{"formula": "1T-zirconium(IV) selenide", "sg": "P-3m1", "case": "pressure: 0.5 GPa", "xc": "DFT-LDA", "K_0 [GPa]": 42}
{"formula": "Cd2Zn2SeTe3", "sg": "P-4m2", "xc": "DFT (PBEsol)", "K_0 [GPa]": 48}
{"formula": "Zr6Ge2N", "sg": "P-31m", "xc": "HSE06 hybrid DFT", "K_0 [GPa]": 107}
{"formula": "TaRu4Au", "sg": "F-43m", "case": "using the TaFe4Au cell parameters", "xc": "r2SCAN meta-GGA", "K_0 [GPa]": 466}
{"formula": "SrCaSe4", "sg": "C2/m", "xc": "MACE-MPA-0 (machine-learned potential)", "K_0 [GPa]": 31}
{"formula": "CdZn4SeTe4", "sg": "Cm", "xc": "Stillinger-Weber (force field)", "K_0 [GPa]": 54}
{"formula": "BaMgO2", "sg": "P4/mmm", "xc": "DFT (PBEsol)", "K_0 [GPa]": 93}
{"formula": "Ta4ZnPbC2", "sg": "P-6m2", "xc": "PET-OMAD-S (machine-learned potential)", "K_0 [GPa]": 167}